Cs2PdS2 (Cmc21), (100) surface, 3.7 Å film / HSE12+SOC / ionization potential 4.13 eV
In₆Ag₆Ba (C2/m, monoclinic), neutral antisite Ba on the In sublattice (site 1 of 3), 26-atom cell, from the pure elements / r2SCAN+SOC (remark: doubtful: it includes the strain energy of another functional's geometry) / formation energy 0.65 eV
AuPtCa₂ (P2₁/m, monoclinic), (010) face, 8.8 Å film / optB88-vdW / work function 3.35 eV
Cu₃Si (P6₃/mmc, hexagonal) / BEEF-vdW / calculated band gap 0.00 eV
Sc₅Y₃N₈ (C2/m, monoclinic), neutral Sc interstitial, 32-atom cell, from the pure elements / DFT (LDA) (remark: doubtful: it includes the strain energy of another functional's geometry) / formation energy 3.58 eV
SnCd₂S₂Se (P3m1, trigonal) / DFT-PBEsol / volume 21.8 Å³ per atom
MnWTa₂ (Fm3̄m, cubic) / hybrid DFT (HSE06) / formation energy 0.30 eV per atom
GaPd₂La (P6₃/mmc, hexagonal), (101̄0) face, 7.6 Å film / DFT (r2SCAN) (remark: doubtful) / density of states within about 0.2 eV of the Fermi level 0.577 states/eV per atom
PbSnZnRh₄Fe (I4̄m2, tetragonal) / DFT (r2SCAN) / volume 15.4 Å³ per atom
Co₂ZrY₂ (Immm, orthorhombic), (100) face, 3.8 Å film / DFT-PBEsol / surface energy 1.44 J/m²
Ti2Cr2Al7Ga5 (I-42m) / DFT (r2SCAN) / net magnetic moment 0.29 μB per atom
NbTa₂Se₃ (R32, rhombohedral) / SevenNet-l3i5 (machine-learned potential) / highest zone-centre vibration of the computed cell 170.6 cm⁻¹